AuAgSn2 (P-3m1) by PET-MAD-S 1.6 (machine-learned potential) -> bulk elastic modulus 64 GPa
LiTiPt2 (Fm-3m, cubic) by DFT-PBEsol -> formation enthalpy -0.8 eV per atom
GaInPSb (R3m) by DFT-PBEsol -> calculated density 5.204 g cm⁻³, mean NN distance 2.476 Å, unit cell dimension a 4.240 Å, c lattice constant 20.74 Å, ⟨d_NN⟩ (In site, 4-fold coordination) 2.639 Å
rhombohedral Ba2BiTaO6, +0.8% biaxial strain in the (0001) plane by SevenNet-0+D3(BJ) (machine-learned potential) -> atomic volume 16 Å^3/atom